| compound | case | theory | remark | square root of the second central moment of the full EPR spectrum due to In, Ga and H hyperfine interactions [mT] | rms EPR linewidth ΔB$_{rms}$ (whole pattern, In, Ga and H hyperfine structure, top-contributing nucleus left out) [mT] | normalized participation ratio of the spin density (~170-atom cell) |
|---|---|---|---|---|---|---|
| low-density amorphous structure of InGaZnO$_4$ at 5.53 grams per cubic centimetre | O vacancy holding one H (charge 0; as H on metal; the missing O was bonded to 2 In and 1 Ga; nearest metals In at 1.9 Å, Ga at 2.0 Å, In at 2.2 Å, Zn at 3.9 Å and Zn at 3.9 Å) | HSE06 on r2SCAN geometries | not checked against measurements; a learned potential made the glass; this form is never the stable one in HSE06 | 326.2 | 189.3 | 0.047 |